Simulation summary

second intermediate in the aqueous cleavage of the Ge-N bond of GeF3-NHGe(OH)3 (a cluster model of the oxidised surface of a nitride of Ge) by HCl, 3 further explicit waters, etchant at 1 mol/L, its parts already together, associative path; at this point: adduct
functional: ωB97M-V/SMD//B3LYP-D4
WBI(Ge–N_leaving): 0.61
q_IAO(central Ge): 1.69 e
leaving-nitrogen IAO charge: -0.89 e
Ge-Cl WBO (newly formed bond): 0.87